- lead zirconium tin oxide (Pb₂ZrSnO₆) (space group Cm), (001) in-plane biaxial strain of +2.4%: LAK (remark: doubtful) reciprocal of the direction-averaged inverse hole effective mass 1.317 m₀
- α-LiAlO2 (space group R-3m): PBE+D3 reciprocal of the direction-averaged inverse hole effective mass 1.753 m₀
- SnSi₇C₈ (space group P3m1): PBE reciprocal of the direction-averaged inverse hole effective mass 0.621 m₀
- Pt3ZnO6 (space group Cmmm), +1.5% uniaxial strain along [100], other dimensions held: r2SCAN (remark: doubtful) reciprocal of the direction-averaged inverse hole effective mass 0.901 m₀
- Bi₄SeS₅ (space group P2₁/m): PBEsol (remark: doubtful) reciprocal of the direction-averaged inverse hole effective mass 0.949 m₀
- LuNbP₂I₂ (space group Pm), (100) in-plane biaxial strain of +1.5%: PBE+D3(BJ) (remark: doubtful) reciprocal of the direction-averaged inverse hole effective mass 2.377 m₀
- scandium aluminum oxide (ScAlO₃) (space group R32): PBE (remark: doubtful) reciprocal of the direction-averaged inverse hole effective mass 1.781 m₀
- tungsten molybdenum sulfide (WMo₃S₈) (space group Pmm2), biaxially strained by +1.5% in the (010) plane, cell otherwise fixed: GFN1-xTB (tight binding) (remark: doubtful: it relaxed to a cell whose proportions differ from the given one's by over 8%) reciprocal of the direction-averaged inverse hole effective mass 0.911 m₀, strain-induced change in total energy 4.888 meV atom⁻¹, average of the two in-plane principal stresses (tension taken as positive) 2.902 GPa
- InAl₂P₂As (space group P3m1): r2SCAN reciprocal of the direction-averaged inverse hole effective mass 0.291 m₀
- zinc titanium oxide (ZnTiO₃) (space group Imma): PBEsol reciprocal of the direction-averaged inverse hole effective mass 1.204 m₀
- TiSiO₄ (space group C2), (001) in-plane biaxial strain of -1%: MS2 (remark: doubtful) reciprocal of the direction-averaged inverse hole effective mass 1.970 m₀
- sodium magnesium selenide (Na₂MgSe₂) (space group Ibam), uniaxial strain ∥ [001]: +2.4%, transverse dimensions constant: PBEsol (remark: doubtful) reciprocal of the direction-averaged inverse hole effective mass 0.567 m₀
- magnesium tantalum niobium oxide (MgTaNbO₆) (space group P4̄2₁m), (100) in-plane biaxial strain of +3%: PBEsol reciprocal of the direction-averaged inverse hole effective mass 2.204 m₀, strain-induced change in total energy 17.66 meV atom⁻¹, average of the two in-plane principal stresses (tension taken as positive) 8.278 GPa
- ZrSiC₂ (space group P3m1): PW91 reciprocal of the direction-averaged inverse hole effective mass 0.847 m₀
- Ge3Cl8 (space group P21/c): LDA reciprocal of the direction-averaged inverse hole effective mass 1.446 m₀
- potassium lanthanum oxide (KLaO₂) (space group R3̄m), (101̄0) in-plane biaxial strain of +3.6%: PBE (remark: doubtful) reciprocal of the direction-averaged inverse hole effective mass 1.496 m₀